We ran rMS-RPBEl on cobalt sulfarsenide (CoAsS) (space group Pmn2<sub>1</sub>) and found that its DOS near E<sub>F</sub> (about ±0.4 eV) is 0.090 states/eV per atom.

When a zirconium-on-scandium substitution in ScTiCu<sub>4</sub>Al<sub>2</sub> (space group Fddd) (site fraction 1/4) is calculated with r2SCAN+D3(BJ)+SOC, the DOS near E<sub>F</sub> (about ±0.4 eV) is 0.319 states/eV per atom.

When Hf<sub>3</sub>RhCo<sub>2</sub>Al<sub>3</sub> (space group P31m) is calculated with HISS, the DOS near E<sub>F</sub> (about ±0.4 eV) is 0.344 states/eV per atom.

We ran HSE06 hybrid DFT on a neutral germanium monovacancy (4-fold site) in LiLaGe<sub>2</sub> (space group Pnma) (32-atom supercell) and found that its DOS near E<sub>F</sub> (about ±0.4 eV) is 0.237 states/eV per atom.

We ran DFT (PBEsol) on Co<sub>5</sub>PtNi<sub>2</sub> (space group Cm) and found that its DOS near E<sub>F</sub> (about ±0.4 eV) is 1.129 states/eV per atom, its spin polarization near E<sub>F</sub> is -61.27 % and its largest on-site spin moment is 1.763 Bohr magnetons.

We ran PBEsol+D3(BJ) on Sn substituting for Si (site 2 of 2) in Ge9Si2C (space group P3m1) (1 in 6) and found that its DOS near E<sub>F</sub> (about ±0.4 eV) is 0.110 states/eV per atom.

We ran r2SCAN+rVV10 on a calcium-on-ytterbium substitution in Yb<sub>3</sub>Pd<sub>4</sub> (space group R-3) (site fraction 1/12) and found that its DOS near E<sub>F</sub> (about ±0.4 eV) is 6.395 states/eV per atom.

When a silicon-on-germanium substitution in Sc<sub>4</sub>Ru<sub>7</sub>Ge<sub>6</sub> (space group Im-3m) (site fraction 1/12) is calculated with vdW-DF3-opt1, the DOS near E<sub>F</sub> (about ±0.4 eV) is 0.750 states/eV per atom.

When Li substituting for Cu (4-fold site) in La2PdCu3As4 (space group C222) (1 in 9) is calculated with r2SCAN meta-GGA, the DOS near E<sub>F</sub> (about ±0.4 eV) is 0.291 states/eV per atom.

We ran vdW-DF-C09 on Co<sub>2</sub>PtNi<sub>8</sub> (space group C2/m) and found that its DOS near E<sub>F</sub> (about ±0.4 eV) is 1.343 states/eV per atom, its spin polarization near E<sub>F</sub> is -58.99 % and its largest on-site spin moment is 1.709 Bohr magnetons.

When a neutral silver antisite on the palladium site in β-Mn-type Pd<sub>3</sub>Ag<sub>2</sub>S (24-atom supercell) is calculated with MS-PBEl, the DOS near E<sub>F</sub> (about ±0.4 eV) is 0.324 states/eV per atom.

When Nb<sub>3</sub>Mo<sub>13</sub> (space group Amm2) is calculated with HSE06 hybrid DFT, the DOS near E<sub>F</sub> (about ±0.4 eV) is 0.420 states/eV per atom.